Computed values

1. Tl2BaSnTe4 (thallium barium tin telluride) (Pnma): G0W0 with spin-orbit coupling computed band gap 1.5 eV
2. AcHO (P4/nmm): r²SCAN computed band gap 3.4 eV
3. tetragonal ADA (NH6AsO4): an optimally tuned hybrid with spin-orbit coupling computed band gap 8.2 eV
4. Si7Se12S2 (I-42d): HSE06 computed band gap 2.7 eV
5. MAX-phase Ti2GeC: r²SCAN computed band gap 0.0 eV; vs expt.: band gap 0 eV (a metal, no gap)
6. YGeTaO6 (P312): HSE06 computed band gap 5.1 eV
7. Al2TiO5 (aluminum titanium oxide) (P-1): HSE06 computed band gap 4.8 eV
8. SmCuAsO (P4/nmm): r²SCAN+rVV10 (remark: 4f levels left out) computed band gap 0.0 eV